First-principles data

Crystal; System; Functional; Remark; Stable charge across the gap of GaN [e]
Ga on Al's site near the interface of Al2O3 on GaN(0001); 1.1 Å into the amorphous Al2O3 from interface 2, the N face, (000-1), of GaN against Al2O3, at a site bonded to 1 N + 4 O; r2SCAN meta-GGA; "one site in one model; shallow levels aren't counted"; 0.00